## amorphous InGaZnO4 of low density (4.75 g/cm³), O atom (neighbours Zn at 1.94 Å (which has 3 O), Zn at 2.06 Å (3 O), In at 2.20 Å (5 O), In at 2.21 Å (5 O); 2.78 Å from the defect) at an O vacancy (charge +2; the missing O was bonded to 1 In and 3 Zn; nearest metals In at 2.0 Å, Zn at 2.0 Å, Zn at 2.3 Å, Zn at 3.1 Å and Zn at 3.2 Å)
LAK ΔSCF on r2SCAN geometries results
remark: not checked against measurements; a learned potential made the glass; without the cell's charged background, about 0.2 eV higher per unit of positive charge
O 1s core-level binding energy shift relative to the O average in the defect-free film: 0.47 eV

## hydroxylated (0001) surface of α-quartz SiO2 with 9.7 geminal silanol groups nm⁻², etch step (*O)SiF3 + HF(g) + H2O(g) → *OH + H2O(g) + SiF4(g) (HF breaking the last Si-O back bond, with H2O as the proton's relay; once the site has reacted with 1 HF), surface area of 1.44 nm² per cell
ωB97M-V//r2SCAN+rVV10 results
remark: not checked against measurements
ΔEco-ads of the two molecules prior to reaction (negative means binding): -1.01 eV
overall reaction energy, separated reactants to separated products: -0.17 eV
ΔE from separated reactants to adsorbed products, prior to desorption: -0.71 eV
desorption energy (E_des) of both product molecules: 0.54 eV